First-principles data

YTlGeBr<sub>6</sub> (P312), (11-20) facet, film thickness 3.6 Å | LDA (remark: doubtful: the cell's symmetry or starting geometry may have kept it from a lower structure) | valence band maximum below the vacuum level 6.8 eV
A15 Mo3Ge (Pm-3n), Bi substituting for Mo, 1 in 24 | SG4 | density of electronic states g(E) within roughly 0.4 eV on either side of the Fermi level 0.548 states/eV per atom
LaZrCu (Cmcm), (001) surface, 7.4 Å film | SOGGA | density of electronic states g(E) within roughly 0.2 eV on either side of the Fermi level 1.465 states/eV per atom
YTlSSe (P63mc), P substituting for Se, 1 in 8 | LDA (remark: doubtful) | cell spin magnetic moment 0.230 μB | highest spin magnetic moment among all atomic sites 0.093 μB
Mg2Cd2Se3Te (C2), Sb substituting for Se (site 2 of 2), 1 in 12 | PBEsol (remark: doubtful) | cell spin magnetic moment 0.333 μB | highest spin magnetic moment among all atomic sites 0.102 μB
Fe<sub>6</sub>Co<sub>3</sub>Pt<sub>4</sub>Ni<sub>3</sub> (Cmmm), Ir incorporated on the Co sublattice (IrCo) (next to 8 Fe and 4 Pt), 1-in-6 replacement | HSE06 | density of electronic states g(E) within roughly 0.4 eV on either side of the Fermi level 0.244 states/eV per atom | spin polarization ratio near the Fermi energy -29.35 % | cell spin magnetic moment 58.91 μB | highest spin magnetic moment among all atomic sites 3.526 μB
Mg<sub>2</sub>Ga (P31m), neutral antisite Mg on the Ga sublattice (MgGa) (site 2 of 2), 54-atom host supercell, Ga-rich regime | HSE06 (remark: doubtful: it includes the strain energy of another functional's geometry) | formation energy 1.0 eV
MgHf<sub>3</sub>N<sub>4</sub> (Pm-3m), neutral N vacancy (VN) (next to 4 Hf and 2 Mg), 32-site supercell, all Δμ = 0 relative to the elemental phases | PBEsol | formation energy 4.0 eV
NbMoO<sub>4</sub> (I-4m2), neutral Mo vacancy (VMo), supercell of 30 atoms | r2SCAN | average outward movement of the atoms coordinating the defect site 0.052 Å | largest host-atom relaxation distance 0.348 Å
HfCrP, thin (001)-oriented layer, ~8 Å thick, outermost Hf replaced by Nb | LDA | density of electronic states g(E) within roughly 0.2 eV on either side of the Fermi level 0.906 states/eV per atom | highest spin magnetic moment among all atomic sites 0.000 μB
TiCoAl<sub>2</sub> (R-3m), (11-20) facet, film thickness 4.1 Å | r2SCAN | surface energy 1.6 J/m^2
ZnN6 (C2), Tl substituting for Zn, 1 in 4 | HSE06 (remark: doubtful: the cell isn't fully relaxed) | ΔE<sub>sub</sub> 2.6 eV
CaPdSeO<sub>6</sub> (P312) | PBEsol | E<sub>f</sub> -1.3 eV/atom
CaMgS2 (Cmcm), (001) surface, 16.4 Å film | HSE06 | E<sub>vac</sub> − E<sub>CBM</sub> 1.6 eV
Al<sub>3</sub>GaP<sub>2</sub>Sb<sub>2</sub> (Pm) | r2SCAN | bulk modulus B 68 GPa
Mg<sub>3</sub>LaAl<sub>8</sub> (P3), neutral antisite Mg on the Al sublattice (MgAl) (site 2 of 4), supercell of 36 atoms | HSE06 | density of electronic states g(E) within roughly 0.4 eV on either side of the Fermi level 0.362 states/eV per atom
VSnSe4 (C2/m) | rVV10 | net magnetic moment μ 0.2 Bohr magnetons per atom
Pt<sub>2</sub>S<sub>3</sub> (C2/m), P incorporated on the S sublattice (PS) (site 3 of 3), 1-in-18 replacement | r²SCAN+D3(BJ) (remark: doubtful) | ΔE<sub>sub</sub> 0.2 eV
SrPtAs, thin (11-20)-oriented layer, thickness ≈ 11 Å, indices referred to the ordered cell, Ca substituted for the outermost Sr | HSE06 | calculated bandgap energy 0.0 eV
Sn<sub>3</sub>Ge<sub>4</sub> (Cm), neutral Ge vacancy (VGe) (site 4 of 8), 42-atom host supercell, Sn-rich regime | r2SCAN | formation energy 2.1 eV
Sc<sub>2</sub>MnCo<sub>2</sub>Al (C2/m) | optB86b-vdW (remark: doubtful: it includes the strain energy of another functional's geometry) | E<sub>f</sub> -0.4 eV/atom
Ti2Ge (I4/mmm) | HSE12s | density of electronic states g(E) within roughly 0.4 eV on either side of the Fermi level 0.793 states/eV per atom
Al<sub>2</sub>Ga<sub>3</sub>P<sub>2</sub>As<sub>3</sub> (Cm) | r²SCAN+D3(BJ) | hole effective mass (harmonic mean over directions) 0.331 mₑ
Sc<sub>3</sub>Cu<sub>3</sub>Se<sub>4</sub>S<sub>2</sub> (Cm) | HSE06 | mean atomic volume 20 A^3/atom